Simulation summary

W(100) without adsorbates, one impact of a neutral 15 eV He atom, incident along the normal, on a line that passes 0.70 Å from W at the top and 1.57 Å from W 1.5 Å below the top, slab at 0 K by r²SCAN molecular dynamics (remark: one trajectory, not a mean) → final KE of the retained atoms (t = 113 fs) 0.20 eV, end-of-run PE gain (after 113 fs) 0.39 eV, energy extracted by the damping forces emulating the rest of the solid over the whole 113 fs run 0.02 eV
Si(100)-(2×1), with one Cl on each dimer atom, one impact of a neutral 5 eV Cl atom, incident along the normal, aimed at a point 0.1 Å from the highest Si atom, on a line that passes 0.75 Å from Cl 1.9 Å above the top and 0.10 Å from Si at the top, slab at 0 K by r²SCAN molecular dynamics (remark: one trajectory, not a mean) → final KE of the retained atoms (t = 345 fs) 2.78 eV, end-of-run PE gain (after 345 fs) 1.75 eV, energy extracted by the damping forces emulating the rest of the solid over the whole 345 fs run 0.37 eV